First-principles data

## TcSnBa2O6 (P4/mmm, no. 123)
DFT-HSE06 results
cell volume per atom: 13 Å^3/atom

## CuBa5C2O2 (C2/m, no. 12)
DFT-r2SCAN results
cell volume per atom: 27 Å^3/atom

## InWCa3As5 (P-1, no. 2)
DFT-r2SCAN results
cell volume per atom: 25 Å^3/atom

## Al4CrC4 (P6_3/mmc, no. 194)
DFT-r2SCAN results
cell volume per atom: 11 Å^3/atom

## VMgO2 (R-3m, no. 166)
r2SCANh results
cell volume per atom: 10 Å^3/atom

## Sb2SiTe5 (P-1, no. 2), NM calculation
r2SCAN+rVV10 results
cell volume per atom: 33 Å^3/atom

## Zn2TiMoN4 (P63mc)
DFT-r2SCAN results
cell volume per atom: 11 Å^3/atom

## Ta2ZrC2 (P-3m1, no. 164)
DFT-r2SCAN results
cell volume per atom: 14 Å^3/atom